Computed values

According to HSE06, GaAl₄P₅ in I4̄m2 (fixed GaAl₄As₅ cell) (remark: doubtful: the result may have an error that comes from the set-up or the analysis) has a bulk elastic modulus of 61 GPa.
According to PET-MAD-S 1.6 (machine-learned potential), KNaPo in P4/nmm has a bulk elastic modulus of 16 GPa.
According to r2SCAN, PdSi in Pm3̄m (at 3 GPa) has a bulk elastic modulus of 179 GPa.
At the PET-OMat-S (machine-learned potential) level, Hf₄Mo in R3̄m shows a bulk elastic modulus of 113 GPa.
At the PBEsol level, IrCoNi4Al6 in I4mm shows a bulk elastic modulus of 186 GPa.
According to r2SCAN, Sc5Co4In in P4/mmm has a bulk elastic modulus of 92 GPa.
According to r2SCAN, IrAgS₄ in P2/m has a bulk elastic modulus of 65 GPa.
According to r2SCAN, TaFe₂ in Fd3̄m has a bulk elastic modulus of 199 GPa.
At the PET-OMAD-S (machine-learned potential) level, SnCd₆S₃Se₄ in R3m shows a bulk elastic modulus of 69 GPa.
At the GFN1-xTB (tight binding) level, V₃CrC₄ in P4/mmm shows a bulk elastic modulus of 252 GPa.
According to r2SCAN, K2CuAuC4 in P4/mmm (on the lattice of Rb2CuAuC4) has a bulk elastic modulus of 28 GPa.
At the r2SCAN level, AlBAs2 in R3m shows a bulk elastic modulus of 94 GPa.